Simulation summary

Mo4SSe5Te2 [P3m1] (biaxially strained by +1.6% in the (0001) plane, cell otherwise fixed) was studied in PBE+D3(BJ) (remark: doubtful: the gap is so narrow that the bands may be inverted), where its electron band mass equals 0.76 mₑ.

CrB-type strontium monosilicide [Cmcm] was studied in PET-OMat-S (machine-learned potential) (remark: without LO-TO splitting), where its highest-frequency Γ mode without LO–TO splitting equals 352 cm^-1.

beta-Ge3N4 [P63/m] (started as P63) was studied in PBEsol, where its density equals 5.247 g/cm3, its nearest-neighbor distance averaged over all atoms equals 1.837 Å, its a-axis length equals 8.057 Å, its c equals 3.084 Å and its shortest interatomic distance involving Ge equals 1.835 Å. In experiments on it, a = 8.028, c = 3.077 Å (β). In experiments on Ge3N4 (phase not stated), the density is 5.25 g/cm³ (300 K).

Ga7AlAs8 [Pm] was studied in HSE06@PBE, where its calculated minimum direct band gap equals 1.323 eV.

Within r2SCAN, silicon(IV) oxide [Cmcm] (-0.5% (100) biaxial strain) is found to have an a-axis length of 9.726 Å, a unit-cell parameter b of 10.29 Å, a c of 8.949 Å, a density of 1.782 g/cm3, a nearest-neighbor distance averaged over all atoms of 1.603 Å and a shortest O nearest-neighbour distance of 1.597 Å. In experiments on unstrained SiO2 (hexagonal quartz-like), the density is 2.65 g/cm³.

Within PBEsol, dichromium tritelluride [R-3] is found to have an a-axis length of 6.768 Å, a c of 17.92 Å, a density of 6.823 g/cm3, a nearest-neighbor distance averaged over all atoms of 2.683 Å, a shortest Cr nearest-neighbour distance of 2.679 Å and a largest Cr–ligand distance in the first coordination shell of 3.060 Å. As measured, Cr2Te3 (P-31c) has a density of 7 g/cm³.

A sheet of WMoSe4 was studied in r2SCAN, where its lowest zone-centre optic mode frequency (negative when imaginary) equals 103.7 cm^-1.

Within PBEsol, a sheet of SnPtSe4 (under an in-plane biaxial strain of +2%) is found to have an ionization potential of 5.6 eV.